DFT results

Compound  Symmetry  Case  Theory  Remark  Strain along the (001) plane normal [%]
PrMo2Si2C  P4/mmm  -2.25% biaxial strain in the (001) plane  DFT (r2SCAN)  -  1.400
FeIr2Zn  P4/mmm  +2% biaxial strain in the (001) plane  DFT (PBEsol)  -  -2.703
Pt6ZnSb  P4/mmm  +1.2% biaxial strain in the (001) plane  DFT (r2SCAN)  -  -1.555
RbZn4As3  P4/mmm  +1% biaxial strain in the (001) plane  DFT (PBEsol)  -  -0.962
HfTiMoPd  P4mm  +1.2% biaxial strain in the (001) plane  DFT (r2SCAN)  -  -0.891
LaAgIn5  P4/mmm  -2.25% biaxial strain in the (001) plane  DFT (r2SCAN)  -  2.562
Nb5MoCo4  P4/mmm  -1% biaxial strain in the (001) plane  DFT (r2SCAN)  -  0.931
ordered Mg0.5Zn0.5S  P-4m2  -0.75% biaxial strain in the (001) plane  DFT (PBEsol)  -  0.949
SmB5C  P4mm  +1% biaxial strain in the (001) plane  DFT (PBEsol)  -  -0.141
U2Rh2Sn  P4/mbm  +1.5% biaxial strain in the (001) plane  DFT (PBEsol)  -  -2.051
Fe4CoPd2Ni  I4/mmm  +1.2% biaxial strain in the (001) plane  DFT (PBEsol)  -  -1.396
Fe5PtCoNi3  P4mm  +0.8% biaxial strain in the (001) plane  DFT (PBEsol)  -  -1.013
GeSiC  I-4m2  -1.5% biaxial strain in the (001) plane  DFT (r2SCAN)  -  1.430
Pb4CdTe5  I4/mmm  +2% biaxial strain in the (001) plane  hybrid DFT (HSE06)  -  -0.372
AgAlGeO4  I-4  +2.4% biaxial strain in the (001) plane  DFT (r2SCAN)  -  -3.365
ordered In0.8Ga0.2N  I-4  +1.2% biaxial strain in the (001) plane  DFT (r2SCAN)  -  -1.571
BeHg4Te5  I-4  +1.6% biaxial strain in the (001) plane  DFT (r2SCAN)  -  -2.001
Fe8Ag  I4/mmm  -3.6% biaxial strain in the (001) plane  DFT (PBEsol)  -  5.720
ZrHg2Sb  I-4m2  -1.6% biaxial strain in the (001) plane  DFT (r2SCAN)  -  1.549
NiCuAl2  P4/mmm  +2% biaxial strain in the (001) plane  DFT (r2SCAN)  -  -2.196
Be2Cd3SSe4  I-4m2  +3% biaxial strain in the (001) plane  hybrid DFT (HSE06)  -  -3.235
Sr3Cu2Fe2O5S2  I4/mmm  +1% biaxial strain in the (001) plane  DFT (r2SCAN)  -  -0.965
MgHf2Ni9  P4/mmm  +2.4% biaxial strain in the (001) plane  DFT (r2SCAN)  -  -2.646
HfZrO4  I41/a  -0.5% biaxial strain in the (001) plane  DFT (PBEsol)  -  0.219
La2P  I4/mmm  -0.75% biaxial strain in the (001) plane  DFT (r2SCAN)  -  0.471
Fe5RhPt2  I4/mmm  +1% biaxial strain in the (001) plane  DFT (PBEsol)  -  -1.193
RuRh8  I4/mmm  -2% biaxial strain in the (001) plane  DFT (r2SCAN)  -  1.790
BaSrTi2O6 (BST 50/50)  P4mm  +0.8% biaxial strain in the (001) plane  DFT (PBEsol)  -  -0.793
BaMg2AgSi  I4mm  +1% biaxial strain in the (001) plane  DFT (r2SCAN)  -  -0.955
Cs2MnF5  P4/mmm  +0.5% biaxial strain in the (001) plane  DFT (PBEsol)  not the ground state  -0.225
MoNi5Al4  P4/mmm  +1% biaxial strain in the (001) plane  DFT (r2SCAN)  -  -1.399
BeCd4S5  I-4  +0.75% biaxial strain in the (001) plane  hybrid DFT (HSE06)  -  -0.957